DFT results

MoNbTe4 (space group P-6m2) by DFT-LDA → DOS near EF (about ±0.4 eV) 0.474 states/eV per atom
luzonite-type AlGa3As4 by GGA-PBE → calculated VBM–CBM gap 0.52 eV; vs measured: Ga0.75Al0.25As (alloy, F-43m): band gap 1.81 eV (film, 300 K, direct, reflectivity)
Ge3Si2C3 (space group P3m1, #156), neutral germanium antisite on the silicon site (Ge(Si)) (site 1 of 2), 32-atom cell, from the pure elements by MACE-MPA-0 (machine-learned potential) → formation energy 0.38 eV
3R-MoS2 (space group R3m) by HSE → calculated minimum direct band gap 2.259 eV